Calculated properties

compound, space group, system, method, density of electronic states g(E) within roughly 0.4 eV on either side of the Fermi level [states/eV per atom]
VNi2Al, Fm-3m, "Hg substituting for Al, 1 in 8", DFT (LDA), 1.044
Ti₆Pt₇Al₁₆, "Fm3̄m, cubic", "Nb_Ti center, on 1 of 6 sublattice sites", r2SCAN+SOC, 0.294
Ca₄Al₃Si, "Pmm2, orthorhombic", "V_Ca× center (next to 3 Al and 4 Si), supercell size: 32 atoms", hybrid DFT (HSE06), 0.466
Ba₃SrPt₈Ge₂Sb₆, "Fmm2, orthorhombic", -, DFT-PBEsol, 0.490